With MACE-MPA-0 (machine-learned potential), we obtain for the Hg-Pt-Pd compound HgPt5Pd2 (I4/mmm) a K0 of 188 GPa.